formula & space group & case & method & calculated bandgap energy [eV] \\
\hline
K$_2$AgAlCl$_6$ & Fm$\bar{3}$m & ε$_{biax}$ = +0.8% in the (001) plane & HSE & 3.63 \\
HZO & I4$_1$/a & - & r²SCAN & 4.84 \\
ScPbPBr$_2$ & P$\bar{6}$m2 & pressurized to 3 GPa & HSEsol & 1.22 \\
WMo$_3$Se$_8$ & Pmm2 & - & GW (G0W0 from PBE) & 1.16 \\
ScPb$_2$SbO$_6$ & P4/mmm & - & HSE & 3.43 \\
CdB2ZrO6 & R-3 & +1% biaxial strain in the (0001) plane & HSE06@PBE & 5.39 \\
ScAl$_5$N$_6$ & C2/m & +2% strain along [010], no Poisson relaxation & HSE & 3.82 \\
MgAl2S2Se2 & I41md & +3.6% biaxial strain in the (001) plane & GGA-PBEsol & 1.37 \\